Calculated properties

[AM05] VTlF3 (Pm-3m): formation energy from the elements = -2.04 eV/atom
[DFT-PBEsol] MgYCu3Ag (R3m): formation energy from the elements = -0.21 eV/atom
[DFT-HSE06] MgIn2Te4 (P-42m): formation energy from the elements = -0.62 eV/atom
[DFT-HSE06] YPtZnAl2 (I4mm): formation energy from the elements = -0.86 eV/atom
[DFT-r2SCAN] La2Ru3Co (R-3m): formation energy from the elements = -0.11 eV/atom
[PET-OMAD-S (machine-learned potential)] CdHg2Mg2Te5 (R3m): formation energy from the elements = -0.46 eV/atom
[DFT-HSE06] LiNiTe2 (R-3m) (remark: doubtful: it includes the strain energy of another functional's geometry): formation energy from the elements = -0.44 eV/atom
[DFT-HSE06] Ta2RhPd (P4/mmm): formation energy from the elements = -0.49 eV/atom
[RPA@r2SCAN] Ti3C (Immm): formation energy from the elements = -0.45 eV/atom
[DFT-r2SCAN] AgAuI2 (C2/m): formation energy from the elements = -0.27 eV/atom
[DFT-PBEsol] In2Al2P3As (P-4m2): formation energy from the elements = -0.36 eV/atom
[r2SCAN+rVV10] V3Si2Ge4 (C2) (remark: doubtful: it includes the strain energy of another functional's geometry): formation energy from the elements = -0.25 eV/atom
[r2SCAN+rVV10] Ti3S5Se (Cm): formation energy from the elements = -1.55 eV/atom
[SevenNet-l3i5 (machine-learned potential)] Li6OTe2 (P-3m1): formation energy from the elements = -1.23 eV/atom
[DFT-PBEsol] Y2GaAl (P4/mmm): formation energy from the elements = -0.54 eV/atom
[SevenNet-l3i5 (machine-learned potential)] BaSr2S3 (Immm): formation energy from the elements = -1.97 eV/atom
[SCAN+rVV10] NaCaCdAs (F-43m): formation energy from the elements = -0.56 eV/atom
[DFT-HSE06] CsKCd2OSe2 (Cm): formation energy from the elements = -1.08 eV/atom
[PET-MAD-S 1.6 (machine-learned potential)] KGaF3 (P-1): formation energy from the elements = -2.81 eV/atom
[DFT (LDA)] VW3CN3 (Pmm2): formation energy from the elements = -0.79 eV/atom
[DFT-PBEsol] indium niobate (I-4m2): formation energy from the elements = -2.23 eV/atom
[DFT-HSE06] BaSr5S2Se4 (C2/m): formation energy from the elements = -2.27 eV/atom
[MS2] MgSbAs (Pna21): formation energy from the elements = -0.24 eV/atom
[DFT-PBEsol] Ni2AuIn (P4/mmm): formation energy from the elements = -0.13 eV/atom